Computed values

Formula; Symmetry; Functional; Result
LiPN2; I-42d, #122; at 0 K, r2SCAN; "maximum clamped Pockels coefficient r^S 0.81 pm/V; clamped n³r/ε in the optimal direction (ε parallel to the applied field) 0.81 pm/V; max. n³r^S 6.5 pm/V"
Rb2MgGeCl6; R-3, #148; at 0 K, the Pockels tensor; "maximum clamped Pockels coefficient r^S 0.00 pm/V; highest ratio of constant-strain n³r to relative permittivity along the field 0.00 pm/V; maximum clamped electro-optic figure of merit n³r 0.0 pm/V"
YAlSe3; Pm; at 0 K, r2SCAN+rVV10; "maximum clamped Pockels coefficient r^S 3.58 pm/V; maximum clamped electro-optic figure of merit n³r 42.7 pm/V; highest ratio of constant-strain n³r to relative permittivity along the field 3.39 pm/V"
Cd(NO3)Br; P1, #1; at 0 K, r2SCAN+rVV10; "maximum clamped Pockels coefficient r^S 4.24 pm/V; max. n³r^S 26.3 pm/V; clamped n³r/ε in the optimal direction (ε parallel to the applied field) 3.50 pm/V"
K2BeSiSe4; I-42m, #121; at 0 K, r2SCAN; "maximum clamped Pockels coefficient r^S 2.92 pm/V; max. n³r^S 27.4 pm/V; highest ratio of constant-strain n³r to relative permittivity along the field 3.61 pm/V"
Ba2TiGe2O8; P4bm; at 0 K, r2SCAN; "maximum clamped Pockels coefficient r^S 6.05 pm/V; maximum clamped electro-optic figure of merit n³r 35.7 pm/V; highest ratio of constant-strain n³r to relative permittivity along the field 2.05 pm/V"
NaVO3; R3c, #161; at 0 K, LDA; "maximum clamped Pockels coefficient r^S 25.79 pm/V; max. n³r^S 369.8 pm/V; highest ratio of constant-strain n³r to relative permittivity along the field 21.00 pm/V"
K2Ta2WO9; P3, #143; at 0 K, r2SCAN; "maximum clamped Pockels coefficient r^S 16.12 pm/V; highest ratio of constant-strain n³r to relative permittivity along the field 3.23 pm/V; maximum clamped electro-optic figure of merit n³r 166.5 pm/V"
BiTeCl; P63mc; at 0 K, r2SCAN+rVV10; "maximum clamped Pockels coefficient r^S 6.20 pm/V; max. n³r^S 121.6 pm/V; clamped n³r/ε in the optimal direction (ε parallel to the applied field) 6.83 pm/V"
Rb3V5O14; P31m, #157; at 0 K, r2SCAN; "maximum clamped Pockels coefficient r^S 16.01 pm/V; maximum clamped electro-optic figure of merit n³r 116.7 pm/V; highest ratio of constant-strain n³r to relative permittivity along the field 8.44 pm/V"
SrSb2O2(CO3)2; Ccc2, #37; at 0 K, r2SCAN; "maximum clamped Pockels coefficient r^S 9.18 pm/V; maximum clamped electro-optic figure of merit n³r 61.9 pm/V; highest ratio of constant-strain n³r to relative permittivity along the field 6.39 pm/V"
LiZnN; F-43m, #216; at 0 K, r2SCAN; "maximum clamped Pockels coefficient r^S 5.79 pm/V; maximum clamped electro-optic figure of merit n³r 94.5 pm/V; highest ratio of constant-strain n³r to relative permittivity along the field 6.49 pm/V"